Compound & Space group & Case & Method & Remark & Result \\
\hline
ZrTaC2 & P-3m1 & Hf at the Zr position (HfZr) (site 2 of 2), 1 in 9 & DFT (PBEsol) & - & unit-cell edge length a 3.216 Å; c 15.75 Å; avg. dopant–NN distance (6 neighbors) 2.298 Å; per-atom volume change ΔV/V0 -0.157 % \\
(100)-oriented ordered Ge0.8Si0.2 surface & C2/m & 17.4 Å film, hydrogen-capped & optB88-vdW & - & E_vac − E_VBM 4.24 eV \\
(11-20)-oriented ordered Hf0.5Zr0.5C surface & P-6m2 & 5.0 Å film & r2SCAN meta-GGA & - & vacuum work function 3.42 eV \\
NaAgSc2TeSe3 & Pmmm & - & DFT-LDA & - & cell volume per atom 21.3 Å³ per atom \\
HfSSe & - & sheet & HSEsol & - & calculated largest energy gap near the Fermi level 1.497 eV; calculated gap between the highest occupied and lowest unoccupied levels 1.497 eV \\
(001)-oriented beta-platinum diiodide surface & - & 6.8 Å film & DFT (PBEsol) & - & E_surf 0.44 J/m^2 \\
ordered GeSe0.5Te0.5 & Cm & - & r2SCAN meta-GGA & doubtful & electron effective mass 0.21 mₑ \\
Ag2Cr3S6Te & P-62m & - & MACE-MPA-0 (machine-learned potential) & - & cell volume per atom 17.6 Å³ per atom \\
D03 TaW3 & - & neutral antisite W on the Ta sublattice (WTa), 32-atom cell, Ta-rich & PET-MAD-S 1.6 (machine-learned potential) & - & energy of formation 0.30 eV \\
SiGe & Ama2 & (100) surface, 3.9 Å film, hydrogen-capped & r2SCAN meta-GGA & - & electron affinity χ 2.78 eV \\
(010)-oriented Ta2VCN2 surface & Amm2 & 4.5 Å film & MACE-MPA-0 (machine-learned potential) & - & E_surf 2.97 J/m^2 \\
ordered Hf0.25Zr0.5Ti0.25N & P2/m & W at the Zr position (WZr) (site 2 of 2), 1 in 8 & DFT (PBEsol) & - & density of states within about 0.4 eV of the Fermi energy 0.354 states/eV per atom \\
SnSi3O8 & Immm & In substituting for Sn, 1 in 4 & r2SCAN meta-GGA & - & substitution energy E_sub 2.54 eV \\
(10-10)-oriented α-tantalum hemicarbide surface & - & 5.4 Å film & DFT (PBEsol) & - & density of states within about 0.2 eV of the Fermi energy 0.974 states/eV per atom \\
BAs & Fmm2 & sheet, 2 layers & rVV10 & doubtful: the cell's symmetry or starting geometry may have kept it from a lower structure & electron affinity χ 4.36 eV \\
(11-20)-oriented HfMoCN surface & P3m1 & 8.9 Å film & DFT (PBE) & - & vacuum work function 4.01 eV \\